First-principles data

InGa2Al2N5 (space group Imm2), neutral O interstitial, 30-atom cell, from the pure elements | HSE | defect formation enthalpy ΔH_f: 1.31 eV
tetragonal Ti4AgIn3 (space group No. 139), neutral V_{Ag}, 32-site supercell, all Δμ = 0 relative to the elemental phases | PET-OMat-S (machine-learned potential) | defect formation enthalpy ΔH_f: 1.55 eV